First-principles data

Task: estimate the optB88-vdW//rev-vdW-DF2 result for the elementary step CH3CH* → CH2CH* + H* on the Si-terminated (011) surface of IrSi (axes b < a < c) (remark: not checked against measurements).
Answer: reaction energy at infinite separation of the adsorbed species 0.20 eV

Task: estimate the r2SCAN on r2SCAN+rVV10 geometries result for the reaction Ti-O + NH3 → Ti-NH2 + H-O of one molecule with one Ti-O bond in TiO2 in non-crystalline form (average of 3 typical bonds) (remark: the same calculation in r2SCAN+rVV10 missed its lab check on reaction energies; a learned potential made the glass; the search is unsure in glasses with a metal; at some sites the attacked bond doesn't fully break).
Answer: energy of reaction from the separated gas molecule and glass, negative when energetically favored 1.66 eV

Task: estimate the RPBE//rev-vdW-DF2 result for the conversion of adsorbed CH3 and adsorbed oxygen into adsorbed CH2 and adsorbed OH on Ir(211) (remark: not checked against measurements).
Answer: reaction energy at infinite separation of the adsorbed species -0.13 eV

Q: What does optB88-vdW//r2SCAN+rVV10 give for the reaction Ru(EtCp)2 → Ru(EtCp)* + EtCp* (Ru(EtCp)2 = bis(ethylcyclopentadienyl)ruthenium) on bare ruthenium(0001) (simulation cell cross-section 1.01 nm²) (remark: not checked against measurements)?
A: The reaction energy before product desorption, relative to the separated reactants is -3.44 eV.

Task: estimate the rev-vdW-DF2 result for the formation of Ti(CH2)(CH3)* and an adsorbed hydrogen atom from Ti(CH3)2* on silicon-terminated C49-type TiSi2(021) (Miller indices for a < c < b) (remark: this method puts whole depositions too far uphill; a bond is so stretched that an adsorbate may be little more than its pieces).
Answer: reaction energy at infinite separation of the adsorbed species -0.24 eV

Q: What does RPBE//rev-vdW-DF2 give for the decomposition of surface-bound Al(CH3)3Br to surface-bound Al(CH3)3 and bromine adatom on Mo(110) (remark: this method puts whole depositions too far uphill; an adsorbate has partly split; a pose with a barely broken bond is lower)?
A: The reaction energy at infinite separation of the adsorbed species is -0.75 eV.

Q: What does RPBE//rev-vdW-DF2 give for the surface reaction AlH(N(CH3)2)(ads) → AlH(ads) + N(CH3)2(ads) on W(110) (remark: this method puts whole depositions too far uphill)?
A: The reaction energy at infinite separation of the adsorbed species is 0.11 eV.

Q: What does rev-vdW-DF2 on r2SCAN+rVV10 geometries give for the reaction Si-O + HCl → Si-Cl + H-O of one molecule with one Si-O bond in OSG (SiCOH) with a Si-CH2-Si to Si-O-Si ratio of 1:3 (Si32C16O48H32 cell) (at one 1.63 Å bond in a bridge with Si–O–Si angle 148°, chosen for an energetically low product, nearest neighbours 3 O and 1 C for the attacked Si and 2 Si for the leaving O) (remark: the same calculation in r2SCAN+rVV10 missed its lab check on reaction energies; the glass is a bond-switching model)?
A: The energy of reaction from the separated gas molecule and glass, negative when energetically favored is 0.12 eV.

Task: estimate the rev-vdW-DF2 result for the surface step BH2OC(CF3)(CHC(CF3)(O))* → BHOC(CF3)(CHC(CF3)(O))* + H* on the Rh(211) surface (remark: not checked against measurements).
Answer: reaction energy at infinite separation of the adsorbed species -0.32 eV

Q: What does rev-vdW-DF2//r2SCAN+rVV10 give for the reaction O-H* + Ru(PhEt)(Et-chd) → O-Ru(Et-chd)(PhEt·H)* (Ru(PhEt)(Et-chd) = (1-ethyl-1,4-cyclohexadiene)(ethylbenzene)ruthenium) on hydroxylated monoclinic ZrO2(-111), with 4.5 bridging OH per nm² (1.33 nm² cell) (remark: not checked against measurements)?
A: The reaction energy before product desorption, relative to the separated reactants is 0.26 eV.

Task: estimate the rev-vdW-DF2//r2SCAN+rVV10 result for the reaction tBuCOOH → C5H9O2* + H* (by C-H scission; tBuCOOH = pivalic acid) on bare copper(111) (simulation cell cross-section 0.88 nm²) (remark: not checked against measurements).
Answer: energy of the adsorbed products relative to the separated reactants, with surface annealing 0.46 eV

Q: What does optB88-vdW//r2SCAN+rVV10 give for the reaction RuO4 → RuO3* + O* at a full inhibitor layer of 1,3-dimethylimidazol-2-ylidene (bound by IMe → C5H7N2* + ½ H2; 3.4 per nm²) on pristine TiN(100) (simulation cell cross-section 1.78 nm²) (remark: not checked against measurements; its electronic state is in doubt; other bonds change too)?
A: The reaction energy before product desorption, relative to the separated reactants is -5.56 eV.

Q: What does RPBE//rev-vdW-DF2 give for SiN(C(CH3)(NCH3))(CH3)* + Cl* formation from SiClN(C(CH3)(NCH3))(CH3)* on (100)-oriented, Co/Si-terminated CoSi (remark: not checked against measurements)?
A: The reaction energy at infinite separation of the adsorbed species is 0.35 eV.

Q: What does r2SCAN+rVV10//rev-vdW-DF2 give for the reaction CH3C(CH2)NH2* → CH2C(CH2)NH2* + H* on Al-terminated θ-CuAl2(001) (remark: not checked against measurements)?
A: The reaction energy at infinite separation of the adsorbed species is 0.88 eV.

Task: estimate the r2SCAN+rVV10//rev-vdW-DF2 result for the SiHOH* ⟶ SiOH* + H* dissociation on the mixed Ru/Si-terminated (110) facet of RuSi (CsCl type) (remark: not checked against measurements).
Answer: reaction energy at infinite separation of the adsorbed species -0.02 eV

Q: What does rev-vdW-DF2//r2SCAN+rVV10 give for the reaction O-[C3H9Si]* + MoOCl4 → O-MoOCl3* + [C3H9Si]Cl at a full inhibitor layer of (dimethylamino)trimethylsilane (bound by SiMe3(NMe2) + H* → SiC3H9* + C2H7N; 2.8 per nm²), less one molecule per cell, on non-crystalline SiO2 with 4.1 surface OH groups per square nanometer (simulation cell cross-section 1.45 nm²) (remark: not checked against measurements; one patch of a glass that a learned potential made; the slab has a lower form)?
A: The reaction energy before product desorption, relative to the separated reactants is -0.01 eV and the reaction energy from the separated reactants to the separated products is 0.08 eV.